| Compound | Space group | Case | Method | Remark | Energy relative to the unstrained cell [meV/atom] |
|---|---|---|---|---|---|
| hexagonal NiIn2SnO6 | No. 187 | under biaxial strain of +3.6% in the (0001) plane | DFT (PBEsol) | doubtful | 23.42 |